Computed values

1. MgSn₅ [P6̄2m], ε = +2.25% along [0001], all other strain components zero: PBEsol (remark: doubtful: the k-mesh, or the interpolation on it, may be too coarse) smallest first-neighbour distance of tin 3.229 Å
2. Sn3GeSi6 [R3m]: HSEsol calculated min. direct gap 0.489 eV, harmonic average of the effective mass of holes over crystal directions 0.166 m₀
3. TiAgInSn [Pmmm], keeping the ZrAgInSn lattice: r2SCAN ⟨dNN⟩ 3.031 Å, average distance from the Ti site to its 12 nearest neighbors 3.099 Å
4. copper germanium telluride (Cu₂GeTe₃) [Imm2]: MS-B86bl calculated band-gap energy 0.00 eV
5. WPt2 [Immm], -2.25% uniaxial strain along [100]: r2SCAN (remark: without LO-TO splitting) ω_max(Γ) 187 cm⁻¹
6. In₅GaSb₆ [C222]: HSE06 calculated band-gap energy 0.31 eV
7. LaBrI₂ [P2₁/m]: SCAN+rVV10 electron effective mass m* 2.09 m₀
8. BaTa2O6 [C2/m]: r2SCAN E_form -3.22 eV atom⁻¹